Simulation summary

Formula  Symmetry  System  Functional  Remark  Result
Hf2MoO6  C2/m, No. 12  vanadium substitutional on hafnium, 25% V  DFT-r2SCAN  -  total spin magnetic moment of the cell 5 μB
Mg3ZnO4  R3m  Ag substituting for Mg (site 2 of 6), 16.7% Ag  MVS  -  total spin magnetic moment of the cell 1.001 μB; maximum atom-resolved spin moment 0.390 μB
Sr3VN3  Cmcm, No. 63  neutral strontium-site vacancy (site 2 of 2), 28-atom cell  DFT-PBEsol  -  total spin magnetic moment of the cell 2 μB; maximum atom-resolved spin moment 0.332 μB
In3Al3P2As4  P3m1, No. 156  silicon substitutional on phosphorus (next to 4 Al), 1 in 6  DFT-r2SCAN  doubtful: the moment doesn't fit the electron count, so bands are partly filled on this k-mesh  total spin magnetic moment of the cell 0.515 μB; maximum atom-resolved spin moment 0.054 μB